Simulation summary

When Sn at the Σ5 (001) twist grain boundary in fcc Rh (most stable site, one solute atom per 0.72 nm²) is calculated with r²SCAN, the shortest Sn-Rh distance from the solute is 2.78 Å, the Bader charge of the Sn solute is 0.83 e and the Voronoi volume of the Sn solute is 16.0 Å³.